compound & symmetry & case & method & result \\
\hline
La2 Ni2 Zn1 & Immm, No. 71 & neutral lanthanum monovacancy, 30-atom simulation cell, with respect to the elemental phases & SevenNet-0 (machine-learned potential) & defect formation energy 1.66 eV \\
Ti2N2O & P1 & neutral N vacancy (site 4 of 6), 30-atom cell & r²SCAN & average outward relaxation of the first-neighbor shell around the defect 0.206 Å; maximum host-atom displacement Δr$_{max}$ 0.426 Å \\
Ge3 Pt6 Si1 & C2/m, No. 12 & - & LDA (VWN) & density of states within about 0.4 eV of the Fermi energy 0.365 states/eV per atom \\
LaNiGe2 & Cmcm & (001) surface, 8.4 Å film & r²SCAN & density of states within about 0.2 eV of the Fermi energy 0.514 states/eV per atom \\